First-principles data

| Formula | Case | Functional | Remark | Result |
|---|---|---|---|---|
| hydroxylated m-ZrO2(-111) slab carrying 4.5 bridging OH per nm² | reaction O-H* + Ru(tmm)(CO)3 → O-Ru(CO)3(tmm·H)* (Ru(tmm)(CO)3 = tricarbonyl(trimethylenemethane)ruthenium) at a full inhibitor layer of butanal (bound by butanal + H* → C4H9O*; 3.0 per nm²), less one molecule per cell,, 1.33 nm² cell, gas at 10 Pa | transition-state theory on ωB97M-V//r²SCAN+rVV10 | not checked against measurements; from a constrained structure, not a true saddle; the product can fall back, so it assumes a further step that takes 1 s; the true top may be higher; with estimated vibrations | lg(r_net / s⁻¹) per site, competing pathways excluded, T = 150 °C -6.3; lg(r_net / s⁻¹) per site, competing pathways excluded, T = 250 °C -7.7; lg(r_net / s⁻¹) per site, competing pathways excluded, T = 350 °C -8.6 |
| bare W(110) slab | reaction HfCp(NMe2)3 → C11H22HfN3* + H* (by C-H scission; HfCp(NMe2)3 = (cyclopentadienyl)tris(dimethylamido)hafnium) at a full inhibitor layer of methanesulfonic acid (bound by MeSO3H → CH3SO3* + ½ H2; 6.1 per nm²), less one molecule per cell,, 1.48 nm² cell, gas at 10 Pa | transition-state theory on optB88-vdW//r²SCAN+rVV10 | not checked against measurements; a lower path may exist; assumes that the H is carried off; the inhibitors move aside, over an unknown barrier; with estimated vibrations | lg(r_net / s⁻¹) per site, competing pathways excluded, T = 150 °C -24.5; lg(r_net / s⁻¹) per site, competing pathways excluded, T = 250 °C -21.2; lg(r_net / s⁻¹) per site, competing pathways excluded, T = 350 °C -18.9 |
| amorphous Al2O3 with 7.2 OH per nm² | reaction C2H5S* + H2 → EtSH + H* at a full inhibitor layer of ethanethiol (bound by EtSH + OH* → C2H5S* + H2O; 4.5 per nm²), 1.11 nm² cell, gas at 10 Pa | transition-state theory on ωB97M-V//r²SCAN+rVV10 | r2SCAN+rVV10 missed its lab check on layers' densities and losses; an approximate top, which may be no true saddle; one patch of a glass that a learned potential made; the slab has a lower form | lg(r_net / s⁻¹) per site, competing pathways excluded, T = 150 °C -17.5; lg(r_net / s⁻¹) per site, competing pathways excluded, T = 250 °C -13.7; lg(r_net / s⁻¹) per site, competing pathways excluded, T = 350 °C -11.2; lg(r_net / s⁻¹) per site, competing pathways excluded, T = 450 °C -9.3 |
| amorphous InGaZnO4 with 6.9 OH per nm² | reaction Hf(NMe2)4 → Hf(NMe2)3* + NMe2* (Hf(NMe2)4 = tetrakis(dimethylamido)hafnium), 1.16 nm² cell, gas at 10 Pa | transition-state theory on rev-vdW-DF2//r²SCAN+rVV10 | this method missed its lab check on sticking probabilities; a lower, reacted state exists; crowded by its periodic images; one patch of a glass that a learned potential made; the product can fall back, so it assumes a further step that takes 1 s; the saddle may be that of another motion; the slab has a lower form; with estimated vibrations | lg(r_net / s⁻¹) per site, competing pathways excluded, T = 150 °C -10.0; lg(r_net / s⁻¹) per site, competing pathways excluded, T = 250 °C -8.2; lg(r_net / s⁻¹) per site, competing pathways excluded, T = 350 °C -7.5; lg(r_net / s⁻¹) per site, competing pathways excluded, T = 450 °C -9.1 |